According to PBEsol ΔSCF on r²SCAN+rVV10 geometries, a surface Ta atom (bonded to H and 10 Ta, and to C of the adsorbate; 0.1 Å above the adsorbate-free surface's top heavy atom; one of 3 alike) beside reacted MgCp2 (split into C10H8Mg (on Ta) and 2 × H (on Ta)) on bare Ta(110) (coverage 0.81 per nm²) (remark: its lab check passed, but had no case like this; other products may be lower) has a core-level Ta 4f7/2 binding energy (from the Fermi level, calibrated to one measured line) of 22.01 eV and a core-level Ta 4f7/2 binding-energy shift (relative to the substrate's own line) of 0.45 eV.